First-principles data

Mg8As4BrCl3 in R-3m
functional: PBE+D3
remark: doubtful: the cell and its end members may not have kept one structure
Mg2AsBr–Mg2AsCl mixing energy (R-3m endmembers as reference): 2.694 meV/atom